{"compound": "aqueous [Pt(C3H4N2)(OH)4(H2O)]", "system": "octahedral, singlet, ligand bound by 1 ring N, protonated at ring N; ligand, in any protonation state: pyrazole", "method": "B3LYP-D4/C-PCM with no outer waters", "highest ν_harm [cm-1]": 3775}
{"compound": "monoclinic ZrO2", "space_group": "P21/c", "system": "Cl on O's site next to Nb on Zr's site, charge +1, spin 1/2, on the O site with 3 Zr at a mean 2.09 Å, about C1 symmetry, nucleus: O with 2 Zr at 2.08 to 2.10 Å and 1 Nb at 2.11 Å, 2.11 Å from the atom with the most spin", "method": "HSE", "smallest-magnitude principal value of the ¹⁷O hyperfine tensor [MHz]": 5.66, "¹⁷O principal hyperfine coupling constant (middle by magnitude) [MHz]": 6.88, "largest-magnitude principal value of the ¹⁷O hyperfine tensor [MHz]": -9.62, "core-polarization contribution to the ¹⁷O isotropic hyperfine coupling constant [MHz]": 2.68}
{"compound": "In-Ga-Zn oxide (amorphous, 1:1:2 metal atomic ratio)", "system": "O atom (neighbours Ga at 1.87 Å (which has 4 O), Ga at 1.87 Å (4 O), Zn at 1.92 Å (4 O)), no defects, quench no. 7, restructured to lower energy, spectral broadening 1 eV, energy calibration based on the experimental peak position of ZnO", "method": "r2SCAN with a full core hole", "remark": "not checked against measurements; a learned potential made the glass", "O K-edge σ_abs at peak 1 of 2 [Mb]": 1.17, "maximum cross-section σ_max of O K-edge absorption peak 2 of 2 [Mb]": 0.73}
{"compound": "indium gallium oxide (amorphous, 2 In per 1 Ga)", "system": "O atom (bonded to 2 In and 1 Ga; 3.20 Å from the defect) at interstitial H (charge -1; as H on metal; nearest metals In at 1.9 Å, In at 2.0 Å, In at 2.3 Å, Ga at 3.2 Å and In at 3.3 Å)", "method": "r²SCAN", "remark": "such values missed their lab check; a learned potential made the glass; usually not the lowest form at this charge", "oxygen-17 quadrupolar coupling C_Q [MHz]": 5.65, "asymmetry η_Q of the quadrupole coupling tensor": 0.32}
{"compound": "adsorbate-free Rh(111) surface", "system": "ordered monolayer of the thiol C2H6S (R-SH → RS* + ½ H2, R = ethyl), grafting density 4.02 molecules/nm², 1 per simulation cell", "method": "optB88-vdW on rev-vdW-DF2 geometries", "remark": "not checked against measurements; noisy by about 0.05 eV", "Φ_bare [eV]": 5.46}
{"compound": "β-Si3N4(10-10) slab with 6.8 HBr adsorbed per nm² of its initially bare face", "system": "cell area 1.32 nm²", "method": "r2SCAN+rVV10", "remark": "a rebuilt layer, which a real surface needn't reach", "initial mean Bader charge on lifted surface Si with 3 bonds to added Br [e]": 3.11, "mean Bader charge after the modification, lifted surface Si bonded to 3 Br of the added atoms [e]": 2.84}
{"compound": "wet chemical oxidation of the Al-P bond in AlP (cluster model Al(OH)2(H2O)-PH2) by aqueous H2O2", "system": "extra explicit H2O: 3, etchant: 1 mol/L, reaction type: multistep oxidation", "method": "ωB97M-V/SMD//B3LYP-D4", "remark": "this method missed its lab check; probably too high, as this functional overestimates saddles with a long O-O bond; includes the metal's uptake of water; the metal may hold too few waters", "electronic energy of the fourth transition state relative to the separated reactants (P-O forms, Al-P breaks, O-O breaks and H transfer) [kJ/mol]": -25.8}
{"compound": "indium gallium oxide (amorphous, 1 In per 2 Ga)", "system": "O atom (bonded to 1 In and 2 Ga; 2.92 Å from the defect) at interstitial H (charge -1; as a hydroxyl; nearest metals Ga at 2.4 Å, Ga at 2.6 Å, In at 2.6 Å, Ga at 2.7 Å and In at 3.0 Å)", "method": "r²SCAN", "remark": "not checked against measurements; a learned potential made the glass; metals trap two of the electrons, and in HSE06 such forms are almost never as stable as charge +1; without the cell's charged background, about 0.2 eV higher per unit of positive charge; with the core hole its sign may differ", "O 1s binding energy shift in the initial-state approximation, relative to the O mean in the pristine film [eV]": -0.27, "initial-state oxygen 1s core-electron binding energy minus that of the same atom without the defect [eV]": -0.04}
{"compound": "indium gallium oxide (amorphous, 3 In per 1 Ga)", "system": "In atom (bonded to 5 O; 3.44 Å from the defect) at interstitial H (charge +1; as a hydroxyl; nearest metals In at 2.5 Å, In at 2.7 Å, In at 2.9 Å, In at 3.2 Å and In at 3.3 Å)", "method": "HSE06 on r2SCAN geometries", "remark": "such values missed their lab check, which had only other elements; a learned potential made the glass", "¹¹⁵In nuclear quadrupole coupling constant (C_Q) [MHz]": 209}
{"compound": "indium gallium oxide (amorphous, 1 In per 1 Ga)", "system": "Ga atom (bonded to 4 O at 1.84 to 1.89 Å), defect-free, melt-quenched sample 8", "method": "LAK on r2SCAN geometries", "remark": "such values missed their lab check; a learned potential made the glass", "⁷¹Ga quadrupole coupling C_Q (eQV_zz/h) [MHz]": 19.3}
{"compound": "the product complex of the gas-phase protolysis InCl3 + HBr → InBrCl2 + HCl", "system": "singlet", "method": "PW6B95-D3(BJ)//ωB97X-D3(BJ)", "remark": "not checked against measurements", "ΔH(298 K) relative to separated reactants [kJ mol⁻¹]": -45.8}
{"compound": "gaseous ZnMe(nBu)", "system": "name: butyl(methyl)zinc", "method": "G0W0@ωB97X-D3(BJ)//ωB97X-D3(BJ)", "remark": "not checked against measurements", "negative of the energy of occupied level 14 relative to vacuum, counted from the highest, degenerate levels grouped [eV]": 20.4, "negative of the energy of occupied level 15 relative to vacuum, counted from the highest, degenerate levels grouped [eV]": 21.6, "negative of the energy of occupied level 16 relative to vacuum, counted from the highest, degenerate levels grouped [eV]": 22.9, "negative of the energy of occupied level 17 relative to vacuum, counted from the highest, degenerate levels grouped [eV]": 25.0}